Calculated properties

Within rev-vdW-DF2, Cu2SSe [P3m1, trigonal] (-1% strain applied along the [11-20] axis) is found to have a volume of 18 Å³/atom.

GeO4Si [P-421m, tetragonal] was studied in MACE-MPA-0 (machine-learned potential), where its volume equals 9 Å³/atom.

Within PET-OMat-S (machine-learned potential), IrCu [Cmmm] is found to have a volume of 14 Å³/atom.

In2NP [P3m1, trigonal] (under 3 GPa) was studied in AM05, where its volume equals 20 Å³/atom.

Ba2O6SnTi [P4/mmm, tetragonal] (-1% strain applied along the [001] axis) was studied in r2SCAN, where its volume equals 13 Å³/atom.

Pt4Pd2GeSi2 [Immm] was studied in PBEsol, where its volume equals 16 Å³/atom.

Within r2SCAN, MoW [R3, rhombohedral] ((10-10) biaxial strain, ε = -2.4%) is found to have a volume of 16 Å³/atom.

MoO6W [P21/m, monoclinic] (-3% strain applied along the [001] axis) was studied in PBE, where its volume equals 14 Å³/atom.